r2SCAN+rVV10 gives the reaction N-[C6H12BO2]* + Hf(NMe2)4 → N-Hf(NMe2)3* + [C6H12BO2]NMe2 (Hf(NMe2)4 = tetrakis(dimethylamido)hafnium) at a full inhibitor layer of pinacolborane (bound by HBpin + H* → BC6H12O2* + H2; 1.7 per nm²), less one molecule per cell, on a-Si₃N₄ with 4.3 NH₂/nm² and 4.3 NH/nm² (in-plane cell area 1.16 nm²) (remark: one patch of a glass that a learned potential made; the slab has a lower form) a shorter forming-or-breaking B-N distance at the TS of 1.49 Å, a transition-state B-N distance of the reacting pairs, longer of the two of 2.58 Å, a shorter forming-or-breaking Hf-N distance at the TS of 2.40 Å and a transition-state Hf-N distance of the reacting pairs, longer of the two of 2.58 Å.